Simulation summary

[HSE06 on r2SCAN geometries] amorphous InGaZnO4, Ga atom (bonded to 6 O; to 5 O without the defect; 3.61 Å from the defect) at an O vacancy (charge 0; the missing O was bonded to 3 In and 1 Zn; nearest metals In at 1.5 Å, In at 2.0 Å, In at 2.4 Å, Zn at 2.5 Å and Zn at 3.1 Å) (remark: such values missed their lab check; a learned potential made the glass): ⁷¹Ga quadrupolar coupling constant C_Q = -23.9 MHz
[HSE06 on r2SCAN geometries] amorphous mixed oxide of indium, gallium and zinc in the atomic proportions 1:3:2, O atom (bonded to 3 Ga; 2.63 Å from the defect) at interstitial H (charge -1; as a hydroxyl; nearest metals Zn at 2.4 Å, In at 2.7 Å, Ga at 2.7 Å, Zn at 2.7 Å and In at 2.8 Å) (remark: such values missed their lab check; a learned potential made the glass; metals trap two of the electrons, and in HSE06 such forms are almost never as stable as charge +1; includes a lasting rearrangement of the glass): ¹⁷O quadrupolar coupling constant C_Q = 5.74 MHz
[r2SCAN+rVV10] α-tin monoxide, hydrogen replacing oxygen (HO): Bader charge of the H atom in charge state +1 = -0.54 e
[r2SCAN-D4//ωB97X-D3(BJ)] gaseous TiCl3(OtBu), name: (tert-butoxo)trichlorotitanium (remark: not checked against measurements; the ion is at best metastable): adiabatic IE = 9.69 eV
[transition-state theory on rev-vdW-DF2//r2SCAN+rVV10] Co native oxide surface model: wurtzite CoO(0001), 5.7 OH/nm², all bridging, reaction HfCl4 → HfCl3* + Cl* at a full inhibitor layer of butanethiol (bound by BuSH + OH* → C4H9S* + H2O; 5.7 per nm²), less one molecule per cell,, 1.40 nm² supercell, gas pressure 10 Pa (remark: not checked against measurements; from a constrained structure, not a true saddle; the top may be a constrained point on the way into the layer; this method nearly closes the oxide's gap; with estimated vibrations): log10(k/s⁻¹) from the adsorbed state at 250 °C = -0.1
[CCSD(T)//PBE0-D3(BJ)] gas-phase reaction Ta(iBu)F4 → TaHF4 + Me2C=CH2 (remark: not checked against measurements): ΔH(298 K) of reaction = 123.5 kJ mol⁻¹
[rev-vdW-DF2 with HSE06 band edges] alpha-alumina, interstitial silver (Ag_i), chemical potentials referenced to the elemental phases (remark: a lower state may be missing; the guest may have taken a host atom's site; not checked against measurements): ΔH_f (E_F = E_VBM + E_g/2) = 9.48 eV, ground-state defect charge for E_F − E_V = E_g/2 = 1 e
[transition-state theory on r2SCAN+rVV10] amorphous SiO2 with 4.1 OH per nm², reaction O-H* + Mo(NMe2)4 → O-Mo(NMe2)3* + HNMe2 (Mo(NMe2)4 = tetrakis(dimethylamido)molybdenum) at a full inhibitor layer of (dimethylamino)trimethylsilane (bound by SiMe3(NMe2) + H* → SiC3H9* + C2H7N; 2.8 per nm²), 1.45 nm² cell, gas at 10 Pa (remark: not checked against measurements; from a constrained structure, not a true saddle; one patch of a glass that a learned potential made; the slab has a lower form; with estimated vibrations): log10 of the net rate per site in s⁻¹ at 150 °C, for this reaction in the absence of competing ones = -28.6, log10 of the net rate per site in s⁻¹ at 250 °C, for this reaction in the absence of competing ones = -24.1, log10 of the net rate per site in s⁻¹ at 350 °C, for this reaction in the absence of competing ones = -21.0
[rev-vdW-DF2 with HSE06 band edges] ordered Hf0.5Zr0.5O2 (Cmmm), arsenic replacing oxygen (AsO), 4g position with 1 Hf + 2 Zr coordination, d_mean = 2.10 Å, using the chemical potentials of the elemental phases (remark: not checked against measurements): ΔH_f (E_F = E_VBM + E_g/2) = 7.30 eV, ground-state defect charge for E_F − E_V = E_g/2 = 3 e
[ωB97M-V without VV10//ωB97X-D3(BJ)] gaseous SI, name: sulfur monoiodide (remark: not checked against measurements): static isotropic electronic polarizability α_iso = 8.45 Å^3
[PBEsol + Boltzmann transport with a constant relaxation time] HfBi2 (Pnnm), r2SCAN-relaxed structure, c < a < b (remark: the same calculation in r2SCAN missed its lab check on Hall coefficients for a constant mean free path; without dispersion, so weakly bound layers or chains may lie too far apart; the mean Hall coefficient's sign depends on the scattering that is assumed; so anisotropic that a polycrystal's value can lie far from the mean): low-field Hall coefficient R_0 for H ∥ a at T = 295 K = 9.00 ×10⁻¹⁰ m³/C, ordinary Hall coefficient for B ∥ b and ω_cτ ≪ 1 at 295 K (R_H < 0 for electrons) = -6.59 ×10⁻¹⁰ m³/C, initial slope dρ_H/dB of the ordinary Hall resistivity at 295 K for B ∥ c (negative if electron-like) = -10.9 ×10⁻¹⁰ m³/C, ordinary R_H at 295 K (low-field limit, directional average, negative if electron-like) = -2.82 ×10⁻¹⁰ m³/C
[transition-state theory on rev-vdW-DF2//r2SCAN+rVV10] clean Si(001)-2×1, reaction SiH4(g) → SiH3* + H* (dissociative adsorption; SiH3 goes to the C atom and H to the Si atom) at the two atoms of one dimer (bare Si and bare C), 2.36 nm² cell (remark: r2SCAN+rVV10 missed its lab check on barriers): log₁₀ of the rate of crossing the barrier from the gas, per free site, in s⁻¹, at p = 1 Torr and T = 400 °C = 3.1, log₁₀ of the rate of crossing the barrier from the gas, per free site, in s⁻¹, at p = 1 Torr and T = 600 °C = 3.0, log₁₀ of the rate of crossing the barrier from the gas, per free site, in s⁻¹, at p = 1 Torr and T = 800 °C = 3.0, log₁₀ of the rate of crossing the barrier from the gas, per free site, in s⁻¹, at p = 1 Torr and T = 1000 °C = 3.1, log10[k(400 °C)/s⁻¹], starting from the adsorbed state = 10.8
[TASK on r2SCAN geometries] ZnO (P63mc) with I on 6.25% of the O sites (2.6×10²¹ cm⁻³), periodic array of neutral dopants, at the undoped r2SCAN lattice, no spin-orbit coupling (remark: not checked against measurements): penetration of the Fermi level into the rigid conduction band of the undoped host filled with as many electrons = 1.711 eV, N(E_F) of the undoped host with rigid bands filled to the same electron concentration = 3.2e+21 per eV per cm³
[r2SCAN ΔSCF on r2SCAN+rVV10 geometries] gaseous pentamethoxotantalum (Ta(OMe)5), Ta atom (bonded to 5 O), isolated-molecule calculation (remark: its lab check passed, but lacked some of these elements; less sure for a transition metal in a compound): Ta 4f7/2 BE shift from Ta with 5 bonded Cl neighbors in TaCl5 vapor = -2.45 eV, Ta 4f7/2 BE shift, initial-state part (reference: Ta bonded to 5 Cl in gas-phase TaCl5) = -2.73 eV, Ta 4f7/2 BE shift due to final-state effects, referenced to Ta with 5 bonded Cl neighbors in TaCl5 vapor = 0.28 eV
[r2SCAN+rVV10] atomic S adsorbed on hydroxylated monoclinic HfO2(-111), with 2.3 terminal OH and 2.3 bridging OH per nm², coverage of 0.76 nm⁻² (remark: a bond of the surface opens): shortest bond from adsorbate S to surface Hf = 2.59 Å, shortest bond from adsorbate S to surface O = 1.73 Å
[r2SCAN] amorphous InZnO_x (In/Zn = 1/5), In atom (neighbours O at 2.09, 2.10, 2.13, 2.15 and 2.32 Å; nearest metal Zn at 2.90 Å; 4.39 Å from the defect) at interstitial H (charge 0; as H on metal; nearest metals Zn at 1.7 Å, Zn at 2.2 Å, Zn at 2.6 Å, In at 2.6 Å and Zn at 2.6 Å) (remark: a learned potential made the glass; this method's Ga and In couplings were 30 to 70% too small in two measured radicals; the isotropic part lacks core polarization; this form is never the stable one in HSE06): ¹¹⁵In isotropic hyperfine coupling constant = 61.8 MHz, principal ¹¹⁵In hyperfine coupling constant of least magnitude = 57.3 MHz, principal hyperfine parameter A_ii of ¹¹⁵In (second largest in magnitude) = 57.6 MHz, largest-magnitude eigenvalue of the In-115 hyperfine matrix = 70.6 MHz
[ωB97M-V//ωB97X-D3(BJ)] gaseous TaCl4(O2CH), name: tetrachloro(formato)tantalum (remark: not checked against measurements): ionisation energy (vertical) = 11.33 eV, adiabatic IE = 10.25 eV, vertical electron affinity (VEA) = 2.33 eV, adiabatic electron affinity (EA_a) = 2.63 eV, VDE of the anion = 2.93 eV
[r2SCAN] thin melt-quenched TaN film on hcp Ru(11-20), overlayer of 45 atoms/nm², configurational average (n = 2), 80 Å² surface supercell (remark: not checked against measurements; a learned potential made the layer): share of surface-reflected electrons that conserve k∥ = 0.60, proportion of electrons scattered into another band on reflection = 0.49
[r2SCAN+rVV10] bare Ru(0001), H2O adsorbed on a full inhibitor layer of acetic acid (bound by AcOH → C2H3O2* + ½ H2; 7.6 per nm²), 1.57 nm² cell (remark: includes a rearrangement of the surface): change in surface dipole moment per simulation cell upon adsorption (positive when its positive end faces outward) = 0.07 e Å, adsorption-induced work function change = -0.08 eV, ΔZPE for adsorption = 0.14 eV, entropy of adsorption in the harmonic approximation at 250 °C and 1 bar = -167 J/(mol K)
[r2SCAN-D4//ωB97X-D3(BJ)] C2H3⁻ formation by dissociative electron capture in gaseous SiH(vinyl) with loss of neutral SiH (remark: not checked against measurements): reaction threshold energy from thermochemistry at 0 K = 2.92 eV
[B2GP-PLYP-D3(BJ)//ωB97X-D3(BJ)] gas-phase dissociative electron attachment e⁻ + GeCl2(NMe2) → GeCl2⁻ + NMe2 (remark: not checked against measurements): reaction threshold energy from thermochemistry at 0 K = -0.11 eV
[r2SCAN] HfO2 with the monoclinic P21/c structure and 3.12% cationic substitution by Sn, zero pressure, one Hf31SnO64 SQS (remark: not checked against measurements): shortest axis of the pseudocubic unit cell = 5.114 Å, intermediate pseudo-cubic cell parameter = 5.177 Å, longest edge of the pseudocubic cell = 5.299 Å
[ωB97M-V//r2SCAN+rVV10] Si(100)-2×1 with both atoms of every dimer capped by a single H, reaction Si-H* + SiMe3(NMe2) → Si-SiMe3* + HNMe2 (ligand exchange on a hydrogen-ended surface), 1.18 nm² supercell (remark: not checked against measurements): binding energy before reaction (negative if bound) = -0.52 eV, reaction energy with both reactants and products at infinite separation = 0.10 eV, reaction energy from separated reactants to adsorbed products, before desorption = -0.23 eV, energy required to desorb the gaseous product = 0.33 eV
[ωB97M-V//ωB97X-D3(BJ)] the gas-phase dissociative electron attachment e⁻ + 1,3,5-C6H3F3 → C6H2F3 (SMILES Fc1[c]c(F)cc(F)c1) + H⁻, parent molecule: 1,3,5-trifluorobenzene (remark: not checked against measurements): reaction threshold energy from thermochemistry at 0 K = 4.35 eV